Simulation summary

## AlGaN2 (P3m1)
rSCAN results
conduction-band effective mass: 0.24 m₀